Computed values

## (100) tetragonal Cs2AsF5 surface in I4mm, no. 107, 13.2 Å slab
HSE06 results
computed VBM–CBM gap: 5.86 eV

## tetragonal AgRh2Hf in P4/mmm, no. 123, neutral antisite hafnium on the silver sublattice (Hf_Ag), 32-atom cell, chemical potentials of the pure elements
MACE-MPA-0 (machine-learned potential) results
energy of formation: -1.80 eV

## orthorhombic Ba3Ge2Si2 in Immm, no. 71, arsenic replacing silicon (As_Si), 1 out of 10
optB88-vdW results
remark: doubtful: it includes the strain energy of another functional's geometry
ΔE_sub: -0.69 eV

## tetragonal AlInSc2C in P4/mmm, no. 123, tin replacing indium (Sn_In), 1 out of 6
r2SCAN+SOC results
electronic DOS in a window of about ±0.4 eV centered on the Fermi energy: 0.296 states/eV per atom

## BaIn2As2 in P2/m, Se substituting for As (site 2 of 4), 1 in 16
r2SCAN results
remark: doubtful
ΔE_sub: -0.18 eV

## monoclinic Al2Zr2Hf2C5 in Cm, no. 8, silicon replacing aluminum (Si_Al) (4-fold site), 1 out of 6
PBEsol results
electronic DOS in a window of about ±0.4 eV centered on the Fermi energy: 0.264 states/eV per atom

## trigonal Hg2Cd4SeTe5 in P3m1, no. 156, neutral antisite cadmium on the mercury sublattice (Cd_Hg) (next to 1 Se and 3 Te), 36-site supercell
HSE06 results
computed widest band gap in the vicinity of the Fermi level: 0.769 eV
computed ε(lowest unoccupied) − ε(highest occupied): 0.769 eV

## (001) orthorhombic Au4Si surface in C2221, no. 20, 11.7 Å slab
HSE12s results
remark: doubtful: it includes the strain energy of another functional's geometry
γ_surf: 0.89 J/m^2

## cubic In2Ni6C in Fm-3m, no. 225
PET-OMat-S (machine-learned potential) results
second-order elastic constant C11: 138.1 GPa
second-order elastic constant C12: 149.6 GPa
second-order elastic constant C44: 70.07 GPa

## rhombohedral Zn4BeS3Te2 in R3m, no. 160
PBEsol results
second-order elastic constant C13: 38.69 GPa
second-order elastic constant C33: 131.0 GPa
second-order elastic constant C44: 26.20 GPa
Poisson's ratio (Voigt–Reuss–Hill average): 0.303
polycrystalline longitudinal elastic wave velocity v_l: 4.665 km/s
v_t (polycrystal): 2.482 km/s

## Y8Bi3SbTe4 in R-3m
r2SCAN results
cell length a: 8.831 Å
cell parameter along the c axis: 21.53 Å

## antiperovskite SnCa3O, sodium replacing calcium (Na_Ca), 4.76% Na doping
r2SCAN results
computed ε(lowest unoccupied) − ε(highest occupied): 0.000 eV

## MgHfZrIn in Pmmm
r2SCAN+SOC results
remark: doubtful: it includes the strain energy of another functional's geometry
mixing energy relative to MgZr2In and MgHf2In in the P4/mmm structure: -3.602 meV/atom

## trigonal Pd4Sc3Mg2 in P-3m1, no. 164
SevenNet-l3i5 (machine-learned potential) results
second-order elastic constant C44: 13.85 GPa
Poisson's ratio (Voigt–Reuss–Hill average): 0.414
polycrystalline longitudinal elastic wave velocity v_l: 3.907 km/s
v_t (polycrystal): 1.497 km/s
elastic Debye temperature θ_D: 192.6 K

## (110) tetragonal NiNb8 surface in I4/mmm, no. 139, 20.3 Å slab
r2SCAN+rVV10 results
computed VBM–CBM gap: 0.00 eV

## cubic AlCuPtIr in F-43m, no. 216
rev-vdW-DF2 results
remark: doubtful
electronic DOS in a window of about ±0.4 eV centered on the Fermi energy: 0.403 states/eV per atom

## rhombohedral Ag6SrF8 in R-3, no. 148, sulfur replacing fluorine (S_F) (7-fold site), 1 out of 16
PBEsol results
computed widest band gap in the vicinity of the Fermi level: 0.662 eV
computed ε(lowest unoccupied) − ε(highest occupied): 0.000 eV

## Sc2GeSe4 in R3m, neutral Li interstitial, 28-atom cell, from the pure elements
TM results
remark: doubtful: it includes the strain energy of another functional's geometry
energy of formation: -1.68 eV

## Mg2CuNiGe2 in Ibam, (010) surface, 18.5 Å film
r2SCAN results
γ_surf: 0.90 J/m^2

## orthorhombic Ga2InN2As in Imm2, no. 44
PET-OMat-S (machine-learned potential) results
elastic Debye temperature θ_D: 368.9 K

## monoclinic Ag2Au5 in C2/c, no. 15
r2SCAN+SOC results
remark: doubtful: it includes the strain energy of another functional's geometry
formation enthalpy: -0.05 eV atom⁻¹

## Ca5PdAu4 in P4/mmm, (110) surface, 10.0 Å film
HSE06 results
computed VBM–CBM gap: 0.00 eV

## triclinic ZnMo2O4 in P-1, no. 2, neutral zinc vacancy (V_Zn), 42-atom cell, chemical potentials of the pure elements
BEEF-vdW results
remark: doubtful: it includes the strain energy of another functional's geometry
energy of formation: 0.09 eV

## (010) orthorhombic Co6TaTi5 surface in Cmmm, no. 65, 12.5 Å slab
r2SCAN results
remark: doubtful
γ_surf: 2.31 J/m^2

## Cd3Hg2S2Se3 in R3m, Zn substituting for Cd (site 1 of 3), 11.1% Zn
HISS results
computed widest band gap in the vicinity of the Fermi level: 1.197 eV
computed ε(lowest unoccupied) − ε(highest occupied): 1.197 eV

## LaYTl2S4 in P2/m, neutral La-on-Tl antisite (site 1 of 2), 32-atom cell
LAK results
max. atomic spin moment m_s: 0.476 μ_B

## monoclinic Sn3Ag8 in C2/m, no. 12, gallium replacing tin (Ga_Sn) (next to 11 Ag and 1 Sn), 1 out of 9
PET-OMat-S (machine-learned potential) results
ΔE_sub: 0.02 eV

## ZrPt3S2Se6 in P3m1
MS1 results
electronic DOS in a window of about ±0.4 eV centered on the Fermi energy: 0.123 states/eV per atom

## monoclinic Cd2Pb5Se2Te5 in Cm, no. 8, bromine replacing tellurium (Br_Te) (site 2 of 5), 1 out of 15
N12 results
remark: doubtful: it includes the strain energy of another functional's geometry
ΔE_sub: -0.39 eV

## tetragonal AuPt8 in I4/mmm, no. 139, neutral platinum vacancy (V_Pt) (next to 2 Au and 10 Pt), Pt-rich limit, 27-atom supercell
r2SCAN results
energy of formation: 0.60 eV

## monoclinic Pd2PtRu3Si3 in Pm, no. 6, neutral ruthenium vacancy (V_Ru) (next to 3 Pd, 2 Pt, 3 Ru and 5 Si), 36-site supercell
MS0 results
electronic DOS in a window of about ±0.4 eV centered on the Fermi energy: 0.586 states/eV per atom

## GaAl4P2As3 in Cm, In substituting for Al (site 3 of 4), 1 in 12
HSE06 results
remark: doubtful: it includes the strain energy of another functional's geometry
ΔE_sub: 0.71 eV